formula; symmetry; case; lab value; method; remark; result
Zn5S2Se2Te; R3m; -; -; GGA-PBEsol; -; mean atomic volume 22.2 Å^3/atom
SnGeBi4Se8; Cm; two-dimensional (2D) nanosheet, number of layers: 1; -; PBE+D3(BJ); -; E_f -0.31 eV atom⁻¹
Al2TaNbO8; Cm; -; -; GGA-PBE; -; "computed maximum gap around the Fermi energy 3.719 eV; computed gap between the highest occupied and lowest unoccupied levels 3.719 eV"
FePdSi2(001) surface; P2_1; 14.0 Å slab; -; r²SCAN; doubtful; WF 4.65 eV
ZrMoN2(11-20) surface; P-6m2; 7.3 Å slab; -; GGA-PBE; -; surface energy γ 1.29 J/m²
fcc aluminium(110) surface; -; 11.4 Å slab; Al (Fm-3m): mean surface energy = 0.98 J/m² (solid-vapor surface); GGA-PBEsol; -; surface energy γ 1.14 J/m²
rhombohedral boron nitride; -; -; -; LDA (VWN); -; orientationally averaged effective hole mass (harmonic average) 0.900 m0
Ga3P2As(11-20) surface; P3m1; 3.9 Å slab; -; GGA-PBE; -; computed direct band gap 2.008 eV